Simulation summary

MgO₆Sn₂Zn in Cm, No. 8 by revPBE → calculated band gap 1.73 eV
CdSe₂Sn in P4mm, No. 99 by PBE (remark: doubtful: it includes the strain energy of another functional's geometry) → formation energy -0.23 eV/atom
CaCoP2O7 in P-1 by r2SCAN → largest spin moment on one atom 2.720 μB
face-centered tetragonal indium by r2SCAN (remark: doubtful: the cell's symmetry or starting geometry may have kept it from a lower structure) → elastic constant C11 65.27 GPa, elastic constant C12 57.17 GPa, elastic constant C13 47.68 GPa, elastic constant C33 47.71 GPa, elastic constant C44 8.41 GPa [experimental value: C11 = 44.5 GPa (single crystal, 293 K), C12 = 40.56 GPa (bct, single crystal, 77 K), C13 = 41.51 GPa (tetragonal, single crystal, 300 K, adiabatic), C33 = 44.9 GPa (tetragonal, single crystal), C44 = 6.55 GPa (single crystal, 293 K)]
AlN₈ScY₆ in C2/m, No. 12 by LDA → formation energy -2.02 eV/atom
STeZn₂ in P3m1, No. 156 by r2SCAN → volume 24.0 Å³/atom
vacancy-ordered double perovskite rubidium hexachlorotellurate, -3.6% biaxial strain parallel to (001), zero out-of-plane strain by PBE → electron effective mass 0.59 m_e
BaTiO3 in Pm, +1.5% biaxial strain in the (001) plane, other dimensions held by GW (G0W0@PBE) → calculated smallest direct gap 3.638 eV [experimental value: unstrained BaTiO3 (P4mm): smallest direct gap = 3.05 eV (298 K, optical absorption)]
Ag₃Bi₂S₆Sb in P3̄m1, No. 164 by r2SCAN (remark: doubtful: it includes the strain energy of another functional's geometry) → formation energy -0.28 eV/atom
cubic barium zirconate by rigid-ion Morse (force field) → lowest optical phonon at the zone centre (negative if imaginary) 134.6 cm⁻¹
BaAl4 in I4/mmm, +3% biaxial strain in the (001) plane by PET-MAD-S 1.6 (machine-learned potential) (remark: without LO-TO splitting) → highest zone-center phonon 311 cm-1
niobium phosphide in I4₁md, No. 109 by r2SCAN → volume 16.0 Å³/atom